Computed values

MgAu2F8 (space group No. 14), Ga replacing Mg (Ga_{Mg}), sublattice concentration 1/4 by r2SCAN → net spin magnetisation per cell 1 μB, max. atomic spin moment ms 0.112 μB
HfZr3MoC5 (space group No. 160), B replacing C (B_{C}) (site 3 of 5), sublattice concentration 1/15 by PBEsol → substitution energy E_sub 1.15 eV
Zr2Co2Al (space group No. 127) by SG4 → average DOS within approximately ±0.4 eV of the Fermi level 0.985 states/eV per atom
In2Ga2P3As (space group No. 38), neutral In-on-P antisite defect (In_{P}) (site 1 of 2), 32-atom supercell by LDA → calculated energy separation between the highest filled and lowest empty states 0.000 eV
VPd5 (space group No. 65), (010) slab, 5.7 Å slab by HSE06 → average DOS within approximately ±0.2 eV of the Fermi level 0.369 states/eV per atom, degree of spin polarisation around EF 33.36 %, max. atomic spin moment ms 1.916 μB
InGa5As3Sb3 (space group No. 8) by r2SCAN → unit cell dimension a 21.86 angstrom, length of lattice vector b 4.230 angstrom, unit-cell parameter c 7.325 angstrom, lattice parameter β (conventional cell) 109.4 °
InRhCu10 (space group No. 8) by PET-OMAD-S (machine-learned potential) → S-wave velocity of the polycrystalline material 2.190 km/s, ΘD (elastic) 317.8 K
Co2PtNi6 (space group No. 12) by PET-OMat-S (machine-learned potential) → ΔHf -0.02 eV atom⁻¹
Ni2AuCuSn4 (space group No. 164), (10-10) slab, 10.5 Å slab by AM05 → calculated energy gap 0.00 eV
YLu2Ni3In3 (space group No. 38) by WC (remark: doubtful: it includes the strain energy of another functional's geometry) → mixing enthalpy with respect to P-62m YNiIn and P-62m LuNiIn 1.662 meV/atom
BaZn2Al (space group No. 166), neutral vacancy on the Al sublattice (V_{Al}), 32 atoms per supercell, pure elements as reference by r2SCAN → formation energy E_f 1.12 eV
NaAgAl2Se4 (space group No. 82) by HSE06 → ΔHf -0.97 eV atom⁻¹
FeIr3 (space group Pm-3m), Bi substituting for Fe, 1 in 8 by PBEsol → unit cell dimension a 3.808 angstrom, doped-site bond distance d_avg, averaged over the 12 nearest neighbours 2.789 angstrom, volume change per atom 5.335 %
Zr2Ga (space group No. 194), (10-10) slab, 12.5 Å slab by HSE06 (remark: doubtful: it includes the strain energy of another functional's geometry) → surface formation energy 2.10 J/m2
RbInP (space group No. 12), (010) slab, 4.2 Å slab by optPBE-vdW (remark: doubtful: it includes the strain energy of another functional's geometry) → surface formation energy 0.50 J/m2
ScFeSi, (100) surface slab, film thickness ~10 Å, plane indexed on the ordered lattice by PBEsol → magnetic moment per atom 0.17 Bohr magnetons per atom
Sc2LiAl2 (space group No. 127) by WC → average DOS within approximately ±0.4 eV of the Fermi level 0.783 states/eV per atom
ScPt6Al (space group P4/mmm), neutral Pt-on-Al antisite, 32-atom cell, from the pure elements by r2SCAN+SOC (remark: doubtful: it includes the strain energy of another functional's geometry) → formation energy E_f 3.38 eV
HfZr4NbN6 (space group No. 156), neutral vacancy on the Zr sublattice (V_{Zr}) (site 3 of 4), 36-atom supercell by PBEsol → average DOS within approximately ±0.4 eV of the Fermi level 0.296 states/eV per atom
La5Ag4Zn (space group No. 123) by r2SCAN+D3(BJ) → average DOS within approximately ±0.4 eV of the Fermi level 0.951 states/eV per atom
cubic Nb3Sn, Ge replacing Sn (Ge_{Sn}), sublattice concentration 1/8 by PET-OMat-S (machine-learned potential) → substitution energy E_sub -0.38 eV
Pd4Ag2Au (space group No. 5) by EAM (force field) → K0 163 GPa
Si3C (space group No. 2), Mg replacing Si (Mg_{Si}) (site 5 of 6), sublattice concentration 1/24 by PBEsol → average DOS within approximately ±0.4 eV of the Fermi level 0.177 states/eV per atom
MgZr5Zn4 (space group P4/mmm), (101) surface, 6.5 Å film by HSE06 → work function 3.85 eV
Sc3Pt7Si4 (space group No. 2), Hf replacing Sc (Hf_{Sc}) (16-fold site), sublattice concentration 1/6 by mBEEF → average DOS within approximately ±0.4 eV of the Fermi level 0.453 states/eV per atom
Ag5Cu (space group No. 123) by EAM (force field) → K0 110 GPa
L10 FeNi (space group No. 123), (110) slab, 8.7 Å slab by MEAM (force field) → surface formation energy 2.09 J/m2
LaYZn2In2 (space group No. 164) by PET-MAD-S 1.6 (machine-learned potential) → cell volume per atom 24.0 Å^3/atom
In3Ga2AlN6 (space group No. 146), Pb replacing Ga (Pb_{Ga}) (site 1 of 2), sublattice concentration 1/4 by PBEsol (remark: doubtful: the moment doesn't fit the electron count, so bands are partly filled on this k-mesh) → net spin magnetisation per cell 0.875 μB, max. atomic spin moment ms 0.164 μB
PtAuSn4 (space group No. 123), (101) slab, 15.2 Å slab by r2SCAN → work function 4.24 eV
Hf2TiSe6 (space group P-31m), sheet, 2 layers by HSE06+D3 → cleaving energy 0.27 J/m2
YbCuSb2, (100) surface slab, thickness ≈ 13 Å, Y substituted for the outermost Yb by MS-B86bl → average DOS within approximately ±0.2 eV of the Fermi level 0.437 states/eV per atom